Calculated properties

Formula & Symmetry & Case & experiment & Method & Remark & Result \\
\hline
CaLa2S4 & I-42d & -1% biaxial strain in the (001) plane & - & SevenNet-0 (machine-learned potential) & - & E(ε) − E(0) 1.834 meV per atom; average in-plane stress (tensile positive) -1.284 GPa \\
B20 PtAl & P213 & at 8 GPa & - & r2SCAN & - & cell volume per atom 14.0 Å³/atom \\
Pb3Sn3S5Se & Cm & -4.5% biaxial strain in the (001) plane & - & PET-OMat-S (machine-learned potential) & - & average in-plane stress (tensile positive) -3.141 GPa \\
Mo$_{7}$WN$_{8}$ & Cm & -3% biaxial strain in the (010) plane & - & r2SCAN & - & a-axis lattice constant 9.742 Å; unit-cell edge length b 5.915 Å; c 5.465 Å; density ρ 10.20 g/cc; ⟨d$_{NN}$⟩ 2.128 Å; shortest Mo nearest-neighbour distance 2.114 Å \\
GaCuO$_{2}$ & P6$_{3}$/mmc & on the lattice of CuInO2 & - & PBEsol & - & C11 40.65 GPa; C12 50.88 GPa; C13 26.58 GPa; C33 249.8 GPa; C44 35.74 GPa \\
Zn$_{2}$MgO$_{3}$ & Imm2 & - & - & PBE & - & a-axis lattice constant 3.278 Å; unit-cell edge length b 9.799 Å; c 4.599 Å; density ρ 4.566 g/cc; ⟨d$_{NN}$⟩ 1.991 Å \\
WMoO$_{5}$ & I4mm & - & - & PBE & - & density ρ 4.759 g/cc; ⟨d$_{NN}$⟩ 1.877 Å; a-axis lattice constant 5.253 Å; c 9.099 Å; average nearest-neighbor distance at the 5-coordinate Mo site 1.904 Å \\
NiPt$_{2}$Co & Cmmm & - & - & LDA & doubtful: it includes the strain energy of another functional's geometry & formation energy per atom -0.05 eV/atom \\
MgMnO2 & Cm & - & - & PBE & - & maximum site-projected spin moment 4.216 μB \\
Fe$_{4}$N & R$\bar{3}$m & - & Fe4N (Pm-3m): formation enthalpy -2.5 kcal/mol, or -0.0217 eV/atom (298 K) & PBEsol & - & formation energy per atom 0.04 eV/atom \\
Re$_{2}$AuKO$_{8}$ & I$\bar{4}$ & - & - & revPBE & - & direction-averaged hole mass m$_{h}$ (harmonic mean) 4.164 m0 \\
D022 Ga$_{3}$Ta & - & - & - & PET-OMAD-S (machine-learned potential) & without LO-TO splitting & highest-frequency Γ mode without LO–TO splitting 218 cm^-1 \\